First-principles data

Compound, Symmetry, Theory, Remark, Highest-frequency Γ mode without LO–TO splitting [cm^-1]
AlW3, P4/mmm, r²SCAN, without LO-TO splitting, 349